DFT results

HSE06-D3//r2SCAN+rVV10 predicts that BCl$_{3}$ adsorbed on non-crystalline SiO$_{2}$ after drying, with strained, exposed Si atoms and 1.4 free OH per square nanometre (coverage 0.69 per nm², reacted: split into BCl2 (on O) and Cl (on Si), 1 B-Cl bond opened) (remark: the same calculation in r2SCAN+rVV10 missed its lab check; one small patch, and a learned potential made the glass; the surface is metastable, as it has a lower form; other products may be lower) has a reactive adsorption energy relative to the gas-phase molecule (negative = exothermic) of -3.62 eV.